Calculated properties

We ran rev-vdW-DF2 on Sb4Se3 (space group #166) and found that its bulk modulus is 41 GPa.

When Pd7Ti (space group #187) is calculated with r2SCAN+rVV10, the theoretical band gap is 0.00 eV.